First-principles data

| Formula | Space group | Case | Functional | Remark | Electric quadrupole interaction constant eQV_zz/h of O-17 [MHz] | ∫(ρ↑ − ρ↓) dV over the atom's Voronoi cell [electrons] |
|---|---|---|---|---|---|---|
| alpha-alumina | - | Pd substitutional on Al (PdAl), charge 0, spin 1/2, about C1 symmetry, nucleus: O with 4 Al at 1.85 to 1.98 Å, 4.7 Å from the atom with the most spin | r2SCAN on HSE06 geometries | - | 2.68 | 0.009 |
| zinc oxide | - | S-N pair (SO–NO), charge 0, spin 1/2, about Cs symmetry, nucleus: O with 4 Zn at 1.96 to 1.98 Å, 6.26 Å from the atom with the most spin, mean of 2 alike | r2SCAN on HSE06 geometries | - | -0.69 | 0.009 |
| monoclinic HfO2 | P21/c | F on O's site next to Sn on Hf's site, charge 0, spin 1/2, on the O site with 3 Hf at a mean 2.08 Å, about C1 symmetry, nucleus: O with 3 Hf at 2.13 to 2.21 Å and 1 Sn at 2.21 Å, 2.21 Å from the atom with the most spin | r2SCAN on HSE06 geometries | this charge is never the stable one | -1.20 | 0.091 |
| magnesium oxide | - | N-B pair (NO–BMg), charge +1, spin 1/2, about Cs symmetry, nucleus: O with 6 Mg at 2.00 to 2.14 Å, 3.18 Å from the atom with the most spin, mean of 2 alike | r2SCAN on HSE06 geometries | this charge is never the stable one | -0.35 | 0.004 |